Computed values

At the PBEsol ΔSCF on r2SCAN+rVV10 geometries level, a surface Hf atom (bonded to 3 O and 4 F, and to N of the adsorbate; 2.2 Å below the adsorbate-free surface's top heavy atom) beside intact adsorbed benzotriazole on fluorinated m-HfO2(-111) at a coverage of 18.3 F atoms nm⁻² (coverage 0.76 per nm²) (remark: its lab check passed, but had no case like this; the surface is metastable, as it has a lower form; its calibration, in a metal, may not carry over; a bond of the surface opens; less sure for a transition metal in a compound) shows a Hf 4f7/2 binding energy (referenced to the vacuum level of the adsorbate-free surface, calibrated to one measured line) of 23.99 eV.